First-principles data

According to r2SCAN meta-GGA, Ni3PtCu3 in P63/m has a μ0M of 0.30 T and a spin polarization of the density of states at the Fermi level of -59 %.

According to r2SCAN meta-GGA, monoclinic K₂CeP₂O₈ in No. 14 has a C44 of 31.4 GPa, a C55 of 29.7 GPa, a C66 of 46.5 GPa, a C15 of 7.7 GPa, a C25 of 5.1 GPa and a C35 of -0.3 GPa.

According to r2SCAN meta-GGA, SrBi3CuS6 in Pmc21 has a K0 of 41 GPa.

According to r2SCAN meta-GGA, EuSi2 in I41/amd has a K0 of 66 GPa.

At the r2SCAN+rVV10 level, monoclinic Bi₃O₄F in No. 12 shows a mean Bader basin volume V_Bader of Bi of 19.0 Å^3, a mean Bader basin volume V_Bader of O of 14.6 Å^3 and a mean Bader basin volume V_Bader of F of 14.8 Å^3.

At the r2SCAN meta-GGA level, orthorhombic RhAsSe in No. 29 shows an electron band mass of 0.47 m_0.

According to r2SCAN meta-GGA, monoclinic TaAmNa₅P₄ in No. 9 has a 6d orbital population per Am atom (occupied states) of 1.9, a 5f orbital population per Am atom (occupied states) of 6.8, a VBM-referenced center of mass of the occupied Am 5f partial DOS of -0.30 eV, a 5d orbital population per Ta atom (occupied states) of 3.9, a 3p orbital population per P atom (occupied states) of 4.2 and a VBM-referenced center of mass of the occupied P 3p partial DOS of -2.54 eV.

According to r2SCAN meta-GGA, triclinic CrNi₂Se₄ in No. 2 has a density of states at the Fermi level of 0.38 per eV per atom.

According to r2SCAN+rVV10, rhombohedral ZrScSb₂ in No. 166 has a scandium 3d density of states at the Fermi energy per eV per scandium atom of 0.51, a zirconium 4d density of states at the Fermi energy per eV per zirconium atom of 1.31, an antimony 5s density of states at the Fermi energy per eV per antimony atom of 0.007 and an antimony 5p density of states at the Fermi energy per eV per antimony atom of 0.12.

At the r2SCAN+rVV10 level, monoclinic C₂H₆CsF₂Ga in No. 15 shows an EFG Vzz (Cs) of 9.33 ×10²¹ V/m², a Cs quadrupolar asymmetry parameter ηQ of 0.42, a magnitude of CQ(Cs) of 0.774 MHz, a highest nuclear quadrupole resonance frequency of cesium of 0.163 MHz, an EFG Vzz (Ga) of -20.0 ×10²¹ V/m² and a Ga quadrupolar asymmetry parameter ηQ of 0.49.

According to HSE06 hybrid DFT, Cs3Pu(PO4)2 in C2/m has a calculated electronic band gap of 3.79 eV.

At the r2SCAN meta-GGA level, rhombohedral Ni₈YCa₃ in No. 160 shows a 4d orbital population per Y atom (occupied states) of 2.5, an occupied Y 4d band center relative to the Fermi level of -2.50 eV, a 3d orbital population per Ni atom (occupied states) of 9.0 and an occupied Ni 3d band center relative to the Fermi level of -1.75 eV.